Simulation summary

an isolated pair of neutral Rh and Pt atoms, lowest electronic state found, spin-unrestricted by scalar-relativistic r2SCAN → net number of unpaired spins (1.6 Å apart) 3, net number of unpaired spins (1.8 Å apart) 3, net number of unpaired spins (2 Å apart) 3, net number of unpaired spins (2.2 Å apart) 3
an isolated pair of neutral Sn and Ta atoms, lowest electronic state found, spin-unrestricted by scalar-relativistic r2SCAN (remark: spin-contaminated, so the true ground state's may differ) → net number of unpaired spins (0.4 Å apart) 3, net number of unpaired spins (1.8 Å apart) 1, net number of unpaired spins (2 Å apart) 1, net number of unpaired spins (2.2 Å apart) 1
neutral Kr atom interacting with a neutral Cs atom in vacuum, lowest-lying state found, unrestricted orbitals by scalar-relativistic PBE0 (remark: unlike r2SCAN's) → net number of unpaired spins (1.1 Å apart) 1
neutral Be atom interacting with a neutral Ca atom in vacuum, lowest-lying state found, unrestricted orbitals by scalar-relativistic MP2 (remark: unlike r2SCAN's) → net number of unpaired spins (0.125 Å apart) 2, net number of unpaired spins (0.3 Å apart) 0.00, net number of unpaired spins (2.4 Å apart) 0.00
neutral C atom interacting with a neutral Kr atom in vacuum, lowest-lying state found, unrestricted orbitals by scalar-relativistic MP2 (remark: unlike r2SCAN's) → net number of unpaired spins (0.3 Å apart) 0.00, net number of unpaired spins (0.45 Å apart) 0.00, net number of unpaired spins (0.5 Å apart) 0.00
neutral Sr atom interacting with a neutral Ba atom in vacuum, lowest-lying state found, unrestricted orbitals by scalar-relativistic LDA (remark: unlike r2SCAN's) → net number of unpaired spins (0.6 Å apart) 2, net number of unpaired spins (0.7 Å apart) 0.00, net number of unpaired spins (1.4 Å apart) 2, net number of unpaired spins (1.5 Å apart) 2, net number of unpaired spins (1.6 Å apart) 2
neutral P atom interacting with a neutral S atom in vacuum, lowest-lying state found, unrestricted orbitals by scalar-relativistic r2SCAN → net number of unpaired spins (0.9 Å apart) 1, net number of unpaired spins (1 Å apart) 1, net number of unpaired spins (1.1 Å apart) 1, net number of unpaired spins (1.2 Å apart) 1, net number of unpaired spins (1.3 Å apart) 1, net number of unpaired spins (1.4 Å apart) 1
an isolated pair of neutral S and Ni atoms, lowest electronic state found, spin-unrestricted by scalar-relativistic r2SCAN → net number of unpaired spins (1.2 Å apart) 2, net number of unpaired spins (1.3 Å apart) 2, net number of unpaired spins (1.4 Å apart) 2, net number of unpaired spins (1.5 Å apart) 2, net number of unpaired spins (1.6 Å apart) 2, net number of unpaired spins (1.8 Å apart) 2
an isolated pair of neutral Nb and Hg atoms, lowest electronic state found, spin-unrestricted by scalar-relativistic CCSD(T) (remark: unlike r2SCAN's) → net number of unpaired spins (0.9 Å apart) 1
neutral Ti atom interacting with a neutral Sn atom in vacuum, lowest-lying state found, unrestricted orbitals by scalar-relativistic ωB97M-V (remark: unlike r2SCAN's) → net number of unpaired spins (2 Å apart) 2
neutral Cl atom interacting with a neutral Mn atom in vacuum, lowest-lying state found, unrestricted orbitals by scalar-relativistic r2SCAN → net number of unpaired spins (0.5 Å apart) 0.00, net number of unpaired spins (0.6 Å apart) 0.00, net number of unpaired spins (0.7 Å apart) 2, net number of unpaired spins (0.8 Å apart) 2, net number of unpaired spins (0.9 Å apart) 2, net number of unpaired spins (1 Å apart) 4
neutral C atom interacting with a neutral Zr atom in vacuum, lowest-lying state found, unrestricted orbitals by scalar-relativistic r2SCAN (remark: spin-contaminated, so the true ground state's may differ) → net number of unpaired spins (0.5 Å apart) 0.00, net number of unpaired spins (0.6 Å apart) 0.00, net number of unpaired spins (1.1 Å apart) 0.00, net number of unpaired spins (1.5 Å apart) 0.00
neutral Cl atom interacting with a neutral Rb atom in vacuum, lowest-lying state found, unrestricted orbitals by scalar-relativistic ωB97M-V (remark: unlike r2SCAN's) → net number of unpaired spins (1.1 Å apart) 0.00
neutral Cu atom interacting with a neutral Ag atom in vacuum, lowest-lying state found, unrestricted orbitals by scalar-relativistic LDA (remark: unlike r2SCAN's) → net number of unpaired spins (0.3 Å apart) 2, net number of unpaired spins (1 Å apart) 0.00
an isolated pair of neutral V and Hf atoms, lowest electronic state found, spin-unrestricted by scalar-relativistic Hartree-Fock (remark: unlike r2SCAN's) → net number of unpaired spins (1.3 Å apart) 3, net number of unpaired spins (1.4 Å apart) 3, net number of unpaired spins (1.5 Å apart) 3
an isolated pair of neutral Ba and Bi atoms, lowest electronic state found, spin-unrestricted by scalar-relativistic r2SCAN → net number of unpaired spins (0.4 Å apart) 1, net number of unpaired spins (0.45 Å apart) 1, net number of unpaired spins (0.5 Å apart) 1, net number of unpaired spins (0.6 Å apart) 1, net number of unpaired spins (0.8 Å apart) 1, net number of unpaired spins (0.9 Å apart) 5
neutral Na atom interacting with a neutral Cu atom in vacuum, lowest-lying state found, unrestricted orbitals by scalar-relativistic r2SCAN → net number of unpaired spins (2.2 Å apart) 0.00
neutral Ir atom interacting with a neutral Hg atom in vacuum, lowest-lying state found, unrestricted orbitals by scalar-relativistic Hartree-Fock (remark: unlike r2SCAN's) → net number of unpaired spins (1.2 Å apart) 5, net number of unpaired spins (1.3 Å apart) 5, net number of unpaired spins (1.8 Å apart) 3, net number of unpaired spins (2 Å apart) 3
neutral Ar atom interacting with a neutral Br atom in vacuum, lowest-lying state found, unrestricted orbitals by scalar-relativistic r2SCAN → net number of unpaired spins (1.8 Å apart) 1, net number of unpaired spins (2 Å apart) 1, net number of unpaired spins (2.2 Å apart) 1, net number of unpaired spins (2.4 Å apart) 1, net number of unpaired spins (2.6 Å apart) 1, net number of unpaired spins (2.8 Å apart) 1
isolated Mn⁰–Mn⁰ atom pair, lowest-lying state found, unrestricted orbitals by scalar-relativistic ωB97M-V (remark: unlike r2SCAN's) → net number of unpaired spins (2.2 Å apart) 0.00
an isolated pair of neutral H and Zr atoms, lowest electronic state found, spin-unrestricted by scalar-relativistic ωB97M-V (remark: unlike r2SCAN's) → net number of unpaired spins (0.35 Å apart) 3, net number of unpaired spins (0.4 Å apart) 3, net number of unpaired spins (0.6 Å apart) 1, net number of unpaired spins (0.7 Å apart) 1, net number of unpaired spins (1.2 Å apart) 1, net number of unpaired spins (1.3 Å apart) 1
neutral Cr atom interacting with a neutral Tl atom in vacuum, lowest-lying state found, unrestricted orbitals by scalar-relativistic r2SCAN → net number of unpaired spins (0.7 Å apart) 1, net number of unpaired spins (0.8 Å apart) 1, net number of unpaired spins (0.9 Å apart) 1, net number of unpaired spins (1 Å apart) 1, net number of unpaired spins (1.1 Å apart) 3, net number of unpaired spins (1.2 Å apart) 5
neutral K atom interacting with a neutral Pt atom in vacuum, lowest-lying state found, unrestricted orbitals by scalar-relativistic r2SCAN → net number of unpaired spins (1.3 Å apart) 1, net number of unpaired spins (1.4 Å apart) 1, net number of unpaired spins (1.5 Å apart) 1, net number of unpaired spins (1.6 Å apart) 1, net number of unpaired spins (1.8 Å apart) 1, net number of unpaired spins (2 Å apart) 1
an isolated pair of neutral Ni and Xe atoms, lowest electronic state found, spin-unrestricted by scalar-relativistic r2SCAN → net number of unpaired spins (0.9 Å apart) 0.00, net number of unpaired spins (1 Å apart) 0.00, net number of unpaired spins (1.1 Å apart) 0.00, net number of unpaired spins (1.2 Å apart) 0.00, net number of unpaired spins (1.3 Å apart) 0.00, net number of unpaired spins (1.4 Å apart) 0.00
an isolated pair of neutral Pd and Pb atoms, lowest electronic state found, spin-unrestricted by scalar-relativistic CCSD(T) (remark: unlike r2SCAN's) → net number of unpaired spins (1.6 Å apart) 0.00
neutral Ti atom interacting with a neutral W atom in vacuum, lowest-lying state found, unrestricted orbitals by scalar-relativistic PBE0 (remark: unlike r2SCAN's) → net number of unpaired spins (1.8 Å apart) 2
neutral Se atom interacting with a neutral Lu atom in vacuum, lowest-lying state found, unrestricted orbitals by scalar-relativistic r2SCAN → net number of unpaired spins (1.5 Å apart) 1, net number of unpaired spins (1.6 Å apart) 1, net number of unpaired spins (1.8 Å apart) 1, net number of unpaired spins (2 Å apart) 1, net number of unpaired spins (2.2 Å apart) 1
an isolated pair of neutral Cr and Zr atoms, lowest electronic state found, spin-unrestricted by scalar-relativistic CCSD(T) (remark: unlike r2SCAN's) → net number of unpaired spins (1.5 Å apart) 0.00
neutral Ti atom interacting with a neutral La atom in vacuum, lowest-lying state found, unrestricted orbitals by scalar-relativistic LDA (remark: unlike r2SCAN's) → net number of unpaired spins (2.2 Å apart) 1
neutral C atom interacting with a neutral Cd atom in vacuum, lowest-lying state found, unrestricted orbitals by scalar-relativistic MP2 (remark: unlike r2SCAN's) → net number of unpaired spins (0.15 Å apart) 0.00
neutral S atom interacting with a neutral Ca atom in vacuum, lowest-lying state found, unrestricted orbitals by scalar-relativistic r2SCAN (remark: spin-contaminated, so the true ground state's may differ) → net number of unpaired spins (0.8 Å apart) 2
neutral Sn atom interacting with a neutral Xe atom in vacuum, lowest-lying state found, unrestricted orbitals by scalar-relativistic r2SCAN → net number of unpaired spins (1.6 Å apart) 2, net number of unpaired spins (1.8 Å apart) 2, net number of unpaired spins (2 Å apart) 2, net number of unpaired spins (2.2 Å apart) 2, net number of unpaired spins (2.4 Å apart) 2, net number of unpaired spins (2.6 Å apart) 2